Computed values

With transition-state theory on HSE06-D3(BJ)//r2SCAN+rVV10, we obtain for the reaction O-H* + SnMe(NMe2)3 → O-SnMe(NMe2)2* + HNMe2 (first ligand exchange) on α-cristobalite SiO2(101) with 4.9 single silanols per nm² (1.63 nm² cell) (remark: r2SCAN+rVV10 missed its lab check on barriers; a barrierless path may exist) a log10 of the rate constant of crossing the barrier in s⁻¹ (from the adsorbed state, 100 °C) of 10.4, a log10 of the rate constant of crossing the barrier in s⁻¹ (from the adsorbed state, 200 °C) of 10.7, a log10 of the rate constant of crossing the barrier in s⁻¹ (from the adsorbed state, 300 °C) of 10.9 and a log10 of the rate constant of crossing the barrier in s⁻¹ (from the adsorbed state, 400 °C) of 11.0.
Calculations on the reaction N-SiH2(NEt2)* + NH2 → N-SiH2(NH2)* + NEt2 (ligand's substitution by a radical; following N-H* + SiH2(NEt2)2 → N-SiH2(NEt2)* + HNEt2; the grafted Si is bonded to one NH of the surface) on β-Si3N4(0001) surface with 6.0 NH2/nm² and 6.0 NH/nm² (surface cell area 1.50 nm²) with transition-state theory on HSE06-D3(BJ)//r2SCAN+rVV10 with a ωB97M-V cluster correction (remark: not checked against measurements) yield a log10 of the rate constant of crossing the barrier in s⁻¹ (from the start of the path, 300 °C) of 8.2 and a log10 of the rate constant of crossing the barrier in s⁻¹ (from the start of the path, 400 °C) of 8.6.
Calculations on the reaction SiH3* → SiH2* + H* (decomposition of an adsorbed fragment; the group's H moves to a surface Si atom that is two bonds from its site) at the two atoms of one dimer (Si-SiH3 and Si-H) on otherwise clean Si(001)-2×1, strained by +3.0% in its plane (2.51 nm² cell) with transition-state theory on rev-vdW-DF2//r2SCAN+rVV10 (remark: r2SCAN+rVV10 missed its lab check on barriers; a bare dimer is flat rather than buckled in some state; a spin crossing wasn't calculated; on this stretched face a flat dimer may be lower; this method's largest rise lies between other states) yield a log10 of the rate constant of crossing the barrier in s⁻¹ (from the start of the path, 400 °C) of 6.4, a log10 of the rate constant of crossing the barrier in s⁻¹ (from the start of the path, 600 °C) of 7.7, a log10 of the rate constant of crossing the barrier in s⁻¹ (from the start of the path, 800 °C) of 8.6 and a log10 of the rate constant of crossing the barrier in s⁻¹ (from the start of the path, 1000 °C) of 9.2.
Calculations on the reaction H* + H* → H2(g) (recombinative desorption) at facing atoms of two dimer rows (Ge-H and Ge-H) on otherwise adsorbate-free Ge(001)-(2×1) (surface cell area 2.56 nm²) with transition-state theory on HSE06-D3(BJ)//r2SCAN+rVV10 (remark: r2SCAN+rVV10 missed its lab check on barriers) yield a log10 of the rate constant of crossing the barrier in s⁻¹ (300 °C) of -2.2, a log10 of the rate constant of crossing the barrier in s⁻¹ (400 °C) of 0.1 and a log10 of the rate constant of crossing the barrier in s⁻¹ (500 °C) of 1.9.